Computed values

Q: What does PBEsol give for diffusion of the interstitial H along the Σ5 (210)[001] symmetric tilt grain boundary in diamond-cubic Si (with charge 0) (remark: not checked against measurements; a filled level lies in the conduction band, so the defect's own charge may not be the cell's)?
A: The defect segregation energy E_seg, referenced to the same defect in bulk silicon (negative if bound) is -0.29 eV.